Simulation summary

* amorphous Si3N4 film surface with NH2 and NH site densities of 4.3 and 4.3 nm⁻², respectively, reaction N-H* + HfCl4 → N-HfCl3* + HCl at a full inhibitor layer of butanal (bound by butanal → C4H8O*; 0.9 per nm²), supercell area of 1.16 nm²: optB88-vdW//r2SCAN+rVV10 (remark: not checked against measurements; from a constrained structure, not a true saddle; its edge-sharing tetrahedra may be unusually reactive; one patch of a glass that a learned potential made; the slab has a lower form) transition-state level, with the zero of energy at the separated reactants -1.18 eV, surface reaction barrier starting from the adsorbed state 0.68 eV, transition-state energy difference between the inhibited and uninhibited surfaces (inhibited − uninhibited, each at its best site) 0.05 eV
* glassy InGaZnO4, O atom (bonded to 2 In, 1 Ga and 1 Zn at 1.94 to 2.24 Å), defect-free, melt-quenched sample 1: HSE06 on r2SCAN geometries (remark: such values missed their lab check; a learned potential made the glass) ¹⁷O NMR quadrupolar coupling parameter C_Q -1.76 MHz